HSE06-D3(BJ) on r²SCAN+rVV10 geometries run on monolayer SnSe2 on a polar monolayer of α-In2Se3-type Al2Se3, 1×1 on 1×1 cells, the polar layer strained to fit, the polar layer's dipole away from SnSe2, which lies on its sixfold side (remark: not checked against measurements) finished: electrostatic potential difference (top vacuum minus bottom vacuum) = -1.939 V
rev-vdW-DF2 run on monolayer ZrSe2 on a polar monolayer of α-In2Se3-type Al2Se3, 1×1 on 1×1 cells, the polar layer strained to fit, the polar layer's dipole away from ZrSe2, which lies on its sixfold side (remark: not checked against measurements) finished: electrostatic potential difference (top vacuum minus bottom vacuum) = -1.797 V